Computed values

Ni6BSi2 [P31m, No. 157], Ge_Si, on 1 of 6 sublattice sites by r²SCAN+SOC -> substitutional energy 0.9 eV
D022 TaAl3 [I4/mmm, No. 139], Zn_Ta, on 1 of 9 sublattice sites by GGA-PBEsol -> substitutional energy 2.1 eV
La2Pt4CuSi3 [C222, No. 21], In_Si (5-fold site), on 1 of 9 sublattice sites by GGA-PBEsol -> substitutional energy 1.0 eV
SrMg6Ge2 [P4/mmm], Si substituting for Ge, 1 in 8 by PET-OMat-S (machine-learned potential) -> substitutional energy 0.3 eV
Ba4In2O [I41/amd], Bi substituting for In, 1 in 8 by LDA (remark: doubtful: it includes the strain energy of another functional's geometry) -> substitutional energy -0.8 eV
Mo2V2S5Te3 [P3m1], I substituting for Te (site 1 of 3), 1 in 9 by r²SCAN (remark: doubtful: it includes the strain energy of another functional's geometry) -> substitutional energy 0.6 eV
Al5P2As2Sb [Cm], Te substituting for P (site 1 of 2), 1 in 10 by HSE (remark: doubtful: it includes the strain energy of another functional's geometry) -> substitutional energy 1.5 eV
Ga2AlAs3 [C2, No. 5], Ge_As (site 2 of 3), on 1 of 24 sublattice sites by r²SCAN+SOC (remark: doubtful: it includes the strain energy of another functional's geometry) -> substitutional energy 1.6 eV
InAl2BP4 [Amm2, No. 38], Ge_B, on 1 of 4 sublattice sites by r²SCAN -> substitutional energy -0.8 eV
Ba2SrTaO6 [P2_1/c, No. 14], K_Sr, on 1 of 4 sublattice sites by PET-OMAD-S (machine-learned potential) -> substitutional energy 5.0 eV
BaV3O8 [P2_1/m, No. 11], N_O (site 3 of 6), on 1 of 32 sublattice sites by GGA-PBEsol -> substitutional energy 3.2 eV
roquesite (CuInS2), Fe_In, on 1 of 8 sublattice sites by r²SCAN -> substitutional energy 0.6 eV
Ca2ZrO4 [Pbam, No. 55], H_O (5-fold site), on 1 of 16 sublattice sites by SevenNet-l3i5 (machine-learned potential) -> substitutional energy 5.4 eV
chalcopyrite CuGaS2 [I-42d], C substituting for S, 1 in 16 by r²SCAN -> substitutional energy 4.1 eV
InGa6As7 [R3], Bi substituting for As (site 2 of 3), 1 in 14 by TPSS (remark: doubtful: it includes the strain energy of another functional's geometry) -> substitutional energy 1.2 eV
Ge4Sb2Te7 [R-3m, No. 166], Bi_Te (site 4 of 4), on 1 of 28 sublattice sites by rVV10 -> substitutional energy 1.0 eV
K2Pb2O3 [I2_13, No. 199], Sn_Pb, on 1 of 8 sublattice sites by GGA-PBEsol -> substitutional energy -0.7 eV
Bi2CuO4 [P4/ncc], Cl substituting for O, 1 in 16 by r²SCAN (remark: not the ground state) -> substitutional energy 1.9 eV
Hf4SiP [P4/mcc, No. 124], Zr_Hf, on 1 of 16 sublattice sites by HSE -> substitutional energy -0.1 eV
ordered In0.75Ga0.25As [Amm2, No. 38], Ge_In (site 2 of 4), on 1 of 12 sublattice sites by r²SCAN+rVV10 (remark: doubtful) -> substitutional energy 1.3 eV
YSi2 [P6/mmm], Ir substituting for Si, 1 in 24 by GGA-PBEsol (remark: doubtful) -> substitutional energy -2.5 eV
VRuCoSi3 [R3m], Pd substituting for Ru, 1 in 4 by HSE -> substitutional energy 0.3 eV
zinc-blende ZnS [F-43m], B-for-Zn substitution, 1/27 substitution by PBEsol+D3(BJ) (remark: doubtful: it includes the strain energy of another functional's geometry) -> substitutional energy 3.1 eV
Mo2GaC MAX phase [P6_3/mmc, No. 194], Ta_Mo, on 1 of 16 sublattice sites by GGA-PBEsol -> substitutional energy -0.7 eV